DFT results

Ge2 Hf3 (space group #194) was studied in r2SCAN+SOC (remark: doubtful: it includes the strain energy of another functional's geometry), where its heat of formation equals -0.2 eV/atom.